First-principles data

monoclinic F2O9Sn2V4 (C2/m) by PBE+U → magnetic moment 0.23 μB/atom
orthorhombic O4TiV (Pnc2), -3% axial strain along [001] at fixed cross-section by r2SCAN → magnetic moment 0.17 μB/atom
Zn2NiO3 (P-3m1) by PBE → magnetic moment 0.00 μB/atom
Fe4Co3Ni (Pmm2), +2% biaxial strain in the (010) plane by PBEsol → magnetic moment 1.92 μB/atom